Compound	System	Functional	Remark	Result
N on O's site with added H near the interface of amorphous HfO2 on amorphous InGaZn4O7	6.7 Å into the amorphous InGaZn4O7 from interface 1	TASK	one site in one model; a metastable level in HSE06; the glass itself may hold the carrier; the passivant doesn't stay bonded at the defect; includes a wider rearrangement of the stack; an unsure charge correction; its depth differs with its charge; the same calculation in HSE06 missed its lab check	thermodynamic charge-state transition energy (+6/+5) measured from the valence band top of amorphous InGaZn4O7 1.39 eV; thermodynamic charge-state transition energy (+5/+4) measured from the valence band top of amorphous InGaZn4O7 1.61 eV
N on O's site near the interface of amorphous Al2O3 on amorphous InGaZn4O7	2.3 Å into the amorphous Al2O3 from interface 1, at a site bonded to 4 Al	TASK	one site in one model; the same calculation in HSE06 missed its lab check	thermodynamic charge-state transition energy (0/-1) measured from the valence band top of amorphous InGaZn4O7 1.46 eV